First-principles data

r2SCAN run on CaRhN (No. 123) finished: nearest neighbours (Rh–N) = 1.87 Å, nearest neighbours (Ca–N) = 2.54 Å
r2SCAN run on TaNb4Ni4P4 (No. 87) finished: nearest neighbours (Ni–P) = 2.20 Å, nearest neighbours (Nb–P) = 2.58 Å, nearest neighbours (Ta–P) = 2.64 Å
r2SCAN run on ScPt6Sb (No. 123) finished: nearest neighbours (Pt–Pt) = 2.81 Å, nearest neighbours (Sc–Pt) = 2.81 Å, nearest neighbours (Pt–Sb) = 2.83 Å
r²SCAN+U+rVV10 run on WMo2Br12 (No. 162) finished: nearest neighbours (W–Br) = 2.46 Å, nearest neighbours (Mo–Br) = 2.62 Å
r2SCAN run on MoNi6Zn (No. 123) finished: nearest neighbours (Mo–Ni) = 2.50 Å, nearest neighbours (Ni–Ni) = 2.50 Å, nearest neighbours (Ni–Zn) = 2.52 Å
r²SCAN+rVV10 run on Zr3TaS8 (No. 166) finished: nearest neighbours (Ta–S) = 2.47 Å, nearest neighbours (Zr–S) = 2.55 Å
r²SCAN+rVV10 run on KAgSbSe3 (No. 11) finished: nearest neighbours (Ag–Se) = 2.66 Å, nearest neighbours (Sb–Se) = 2.75 Å, nearest neighbours (K–Se) = 3.31 Å
r2SCAN run on Pd5Cu (C2/m) finished: nearest neighbours (Pd–Pd) = 2.70 Å, nearest neighbours (Pd–Cu) = 2.72 Å
r2SCAN run on RhIrZnSn (No. 216) finished: nearest neighbours (Ir–Zn) = 2.70 Å, nearest neighbours (Rh–Sn) = 2.70 Å, nearest neighbours (Rh–Zn) = 2.70 Å
r2SCAN run on LiTi(CO3)(PO4) (No. 4) finished: nearest neighbours (C–O) = 1.22 Å, nearest neighbours (P–O) = 1.53 Å, nearest neighbours (Li–O) = 1.91 Å, nearest neighbours (Ti–O) = 1.91 Å
r2SCAN run on Zr4Ru2Rh (No. 166) finished: nearest neighbours (Zr–Ru) = 2.76 Å, nearest neighbours (Zr–Rh) = 2.83 Å
r²SCAN+U+rVV10 run on Cs2KMn2Br7 (No. 139) finished: nearest neighbours (Mn–Br) = 2.64 Å, nearest neighbours (Cs–Br) = 3.60 Å, nearest neighbours (K–Br) = 3.67 Å
r2SCAN run on La5Co2Cu2 (No. 46) finished: nearest neighbours (Co–Co) = 2.40 Å, nearest neighbours (La–Co) = 2.50 Å, nearest neighbours (Co–Cu) = 2.55 Å, nearest neighbours (La–Cu) = 2.90 Å
r²SCAN+rVV10 run on C9H16O5 (No. 4) finished: nearest neighbours (H–O) = 0.98 Å, nearest neighbours (C–H) = 1.09 Å, nearest neighbours (C–O) = 1.41 Å
r2SCAN run on ordered NaAlSe0.5S1.5 (No. 5) finished: nearest neighbours (Al–S) = 2.25 Å, nearest neighbours (Al–Se) = 2.39 Å, nearest neighbours (Na–S) = 2.77 Å
r2SCAN run on MgTi5Co6 (No. 71) finished: nearest neighbours (Ti–Co) = 2.54 Å, nearest neighbours (Mg–Co) = 2.64 Å
r2SCAN run on Cr2GeVSe6 (No. 146) finished: nearest neighbours (Cr–Se) = 2.51 Å, nearest neighbours (V–Se) = 2.54 Å, nearest neighbours (Ge–Se) = 2.61 Å
r2SCAN run on Fe6Sn23 (No. 225) finished: nearest neighbours (Fe–Sn) = 2.67 Å, nearest neighbours (Sn–Sn) = 3.10 Å
r²SCAN+rVV10 run on Cs3Mg2PuBr9 (No. 164) finished: nearest neighbours (Mg–Br) = 2.65 Å, nearest neighbours (Pu–Br) = 2.93 Å, nearest neighbours (Cs–Br) = 3.86 Å
r2SCAN run on CrNi15Ge4 (No. 123) finished: nearest neighbours (Cr–Ni) = 2.48 Å, nearest neighbours (Ni–Ni) = 2.48 Å, nearest neighbours (Ni–Ge) = 2.49 Å
r²SCAN+rVV10 run on C12H10Br2CdN4S4 (No. 18) finished: nearest neighbours (H–Br) = 2.59 Å
r2SCAN run on SrRhF5 (No. 15) finished: nearest neighbours (Rh–F) = 1.96 Å, nearest neighbours (Sr–F) = 2.35 Å
r2SCAN run on Rh4Sb3Te5 (R3) finished: nearest neighbours (Rh–Sb) = 2.65 Å, nearest neighbours (Rh–Te) = 2.66 Å
r2SCAN run on Dy3Cu4Sn4 (Immm) finished: nearest neighbours (Cu–Cu) = 2.58 Å, nearest neighbours (Cu–Sn) = 2.61 Å, nearest neighbours (Dy–Sn) = 3.03 Å